Crystal  Space group  Functional  Screening wavenumber [Å⁻¹]
cubic ZnS  -  a fit to the RPA's screening (on r2SCAN's bands)  1.28
Li2ThAs2  P-3m1  a fit to the RPA's screening (on r2SCAN's bands)  1.22